Simulation summary

At the r2SCAN level, I1 Na5 O6 in C2/m, no. 12 shows a net magnetic moment μ of 0.0 Bohr magnetons per atom.